First-principles data

DFT (PBEsol) gives Cu2CdSnSe2S2 in Fmm2 (remark: doubtful: the gap is so narrow that the bands may be crossed or inverted) a calculated band gap of 0.0 eV.

HSE06+D3(BJ) gives ZrMo2S8 in P-3m1 a calculated band gap of 1.0 eV.